Simulation summary

baddeleyite-type HfO2, C replacing O, 3-fold Hf-coordinated O site, mean distance 2.08 Å, total magnetic moment 0 μB for q = +2 and 1 μB for q = +1, metastable configuration for q = +2 by r2SCAN (remark: one charge is never the lowest (negative U); the spin is unsure; a lower electronic state was found; such values missed their lab check) -> PL FWHM (0 K, electron capture, initial charge +2) 0.53 eV